Al4Be4FeRh7 (space group P-43m, No. 215) / r2SCAN meta-GGA (remark: the magnetic order is undecided) / net magnetic moment μ: 0.18 μB per atom
InHf3N5 (space group P63/mmc) / r2SCAN meta-GGA / net magnetic moment μ: 0.00 μB per atom
CrS6Ti2V2 (space group R-3, No. 148) / r2SCAN meta-GGA / net magnetic moment μ: 0.55 μB per atom
K7Te16Ti8 (space group R-3m, No. 166) / r²SCAN+rVV10 (remark: the magnetic order is undecided) / net magnetic moment μ: 0.23 μB per atom
Mg3NSb (space group P-3m1, No. 164) / r2SCAN meta-GGA / net magnetic moment μ: 0.00 μB per atom
Al3Mg2Mn (space group R-3m, No. 166) / r2SCAN meta-GGA / net magnetic moment μ: 0.00 μB per atom
CaNiO4Sc (space group P2_1/c, No. 14) / r²SCAN+U / net magnetic moment μ: 0.00 μB per atom
As2MnSn (space group I-42d, No. 122) / r²SCAN+rVV10 / net magnetic moment μ: 0.00 μB per atom